Computed values

At the rev-vdW-DF2 level, the band of the antisymmetric C-H stretch of CH3 bonded to N (the higher in wavenumber of 2 such; one mode per cell) at the reacting site after the step SiMe3(NMe2) → SiMe3* + NMe2* on clean α-quartz SiO2(0001), its surface capped by siloxane (Si-O-Si) bridges (in-plane cell area of 1.4 nm²) (remark: such values missed their lab check in r2SCAN+rVV10; the product may have lower forms) shows a harmonic wavenumber of 3049 cm-1.